Ag1 Br2 I1 Li2 (space group #36) | r²SCAN+rVV10 | electron density-of-states effective mass: 0.37 m₀ | effective density of states in the conduction band at 300 K: 5.6e+18 cm⁻³ | ΔE to next CB: 0.96 eV | hole mass: 3.8 m₀ | hole DOS mass mdh: 14 m₀ | VB effective density of states at 300 K: 1.4e+21 cm⁻³
Cu1 S4 Sn2 (space group #227) | DFT (r2SCAN) | CIE 1976 lightness: 60 | colour parameter a*: 1 | b* coordinate in CIELAB colour space: 0.00 | C* (CIELAB color): 1